{"compound": "RbPbSbBr₄Cl₂", "space_group": "C2, #5", "method": "DFT (LDA)", "remark": "doubtful: it relaxed to a cell whose proportions differ from the given one's by over 8%", "calculated band-gap energy [eV]": 2.67}